DFT results

| Formula | Case | Method | Remark | Thermodynamically stable charge state over the entire 1L-MoS2 band gap [e] |
|---|---|---|---|---|
| an O vacancy near the interface of amorphous HfO2 on monolayer MoS2 | 4.2 Å into the amorphous HfO2 from interface 1, at a site bonded to 3 Hf | HSE06+D3(BJ) | one site in one model; shallow levels aren't counted; a lower structure may be missing | 2 |